Simulation summary

## Cu in R-3m
HSE12 results
density of states within about 0.2 eV of the Fermi level: 0.224 states/eV per atom
mean Fermi velocity: 14.39 10⁵ m/s

## Ag₄Al in Cmmm, No. 65
r²SCAN results
density of states within about 0.2 eV of the Fermi level: 0.273 states/eV per atom
Drude plasma energy (mean over directions): 7.371 eV
resistivity times mean free path, ρλ (mean over directions): 10.91 10⁻¹⁶ Ω m²